Relaxed structures from a DFT study of the ligand transfer F* + SiCl4 → Cl* + SiFCl3, which hands Cl to a top Hf atom (originally bonded to 6 F) on amorphous HfOF2

They can include metastable forms and reference structures, such as a clean host or a free molecule. Learned potentials proposed many of the starting structures, and made any amorphous part.

A slab (Cl4F52Hf26O26Si), relaxed in r2SCAN+rVV10 with the first 36 atoms held:
109
Lattice="11.8 0 0 0 11.8 0 0 0 27.5" pbc="T T F"
F 8.302 3.018 6
F 3.425 2.494 6.614
F 1.346 1.052 7.099
F 0.21 4.776 7.08
F 6.943 0.965 7.198
F 10.165 1.207 7.404
F 5.303 10.45 7.397
O 11.278 10.572 7.471
O 2.032 9.123 7.688
Hf 8.49 2.426 7.787
F 11.496 7.227 7.981
Hf 2.991 1.745 8.289
F 5.58 5.36 8.307
F 3.144 11.524 8.331
F 10.253 3.521 8.374
Hf 11.736 0.439 8.486
Hf 0.27 9.194 8.462
Hf 3.799 9.376 8.499
O 4.122 7.472 8.623
O 7.626 3.801 8.783
Hf 11.379 5.32 8.775
F 4.939 1.356 8.904
F 7.758 10.149 8.856
Hf 6.371 11.631 8.862
F 3.465 3.66 9.016
F 1.748 5.72 8.99
F 9.46 5.774 9.131
O 8.056 1.02 9.328
O 1.35 1.747 9.431
Hf 3.831 5.732 9.371
F 10.28 8.85 9.618
Hf 7.201 5.455 9.745
O 7.505 7.398 9.68
O 0.691 10.729 9.743
O 5.174 10.18 9.813
O 10.751 1.074 10.111
F 0.124 4.135 10.294
F 2.727 9.266 10.293
Hf 8.412 8.898 10.492
F 11.489 6.663 10.573
O 5.387 5.474 10.717
F 6.28 0.166 10.896
F 9.158 10.896 10.967
Hf 8.94 1.131 11.11
F 3.427 11.636 11.113
Hf 0.352 2.273 11.215
F 3.123 6.319 11.177
F 9.812 2.921 11.332
F 7.246 2.496 11.484
F 8 5.135 11.573
F 4.806 8.189 11.638
Hf 1.572 10.545 11.624
O 2.176 2.962 11.737
O 7.023 9.564 11.794
Hf 5.055 10.348 11.864
O 0.435 9.027 12.148
F 4.753 2.511 12.153
O 9.196 8.13 12.179
O 0.832 0.52 12.261
Hf 4.88 6.268 12.545
Hf 11.131 7.366 12.466
F 7.829 0.637 12.817
F 10.236 0.775 12.829
O 3.168 10.046 12.905
F 5.338 0.253 13.143
O 11.67 2.968 13.086
O 10.048 5.629 13.139
F 6.15 4.38 13.15
O 6.712 6.862 13.155
Hf 6.421 2.066 13.305
O 0.722 6.096 13.31
Hf 3.12 3.051 13.355
O 3.59 4.969 13.435
Hf 7.475 8.717 13.601
Hf 8.071 5.361 13.822
O 5.592 9.492 13.837
F 8.07 3.147 13.868
F 8.798 10.341 13.898
O 3.886 7.327 13.983
Hf 11.777 1.106 14.161
Hf 11.368 4.578 14.287
F 2.043 1.595 14.363
F 10.958 8.16 14.432
F 4.852 2.459 14.572
F 1.734 4.073 14.647
Hf 3.718 9.253 14.615
Hf 2.304 6.246 14.671
F 8.534 7.267 14.7
O 0.515 11.099 14.799
F 7.12 0.85 15.09
O 1.858 8.296 15.113
F 9.978 0.701 15.29
F 9.602 4.59 15.278
F 7.074 5.177 15.441
F 11.545 2.67 15.494
Hf 0.253 9.399 15.632
F 7.38 9.572 15.678
F 0.389 5.783 15.764
Hf 8.472 11.27 15.769
F 3.396 10.555 16.003
F 10.05 10.008 16.151
F 3.088 5.788 16.354
F 4.763 8.204 16.448
F 0.528 9.441 17.499
Cl 8.204 0.014 18.003
Si 4.825 7.863 18.04
Cl 5.731 6.097 18.211
Cl 2.95 7.911 18.72
Cl 5.925 9.339 18.838
